{"compound": "Nb monovacancy in a-NbN", "system": "site-averaged", "method": "RPBE on r²SCAN geometries", "remark": "not checked against measurements; a learned potential made the glass; sites were chosen for an easy hop of the host's atom", "barrier for a neighbouring Nb atom to hop in [eV]": 1.44}